| Crystal | Case | Functional | Hirshfeld spin population on the F atom | Hirshfeld spin population on the Br atom |
|---|---|---|---|---|
| gaseous SiOFBr⁺ | doublet, cation of: bromofluorooxosilicon | ωB97X-D3(BJ) | 0.01 | 0.04 |